First-principles data

Task: estimate the HSE result for N-decorated O vacancy near the interface of amorphous Al2O3 on amorphous InGaZnO4 (within non-crystalline InGaZnO4, 2.5 Å from interface no. 2) (remark: one site in one model; a metastable level; the glass itself may hold the carrier; includes a wider rearrangement of the stack; this method missed its lab check).
Answer: Et − Ev (+2/+1), a-InGaZnO4 2.10 eV

Q: What does HSE give for substitutional N on the O site near the a-SiO2/a-InGaZnO4 interface, model 2 (within non-crystalline InGaZnO4, 6.4 Å from interface no. 1) (remark: one site in one model; a metastable level; the glass itself may hold the carrier; includes a wider rearrangement of the stack; an unsure charge correction; this method missed its lab check)?
A: The Et − Ev (+4/+3), a-InGaZnO4 is 2.36 eV.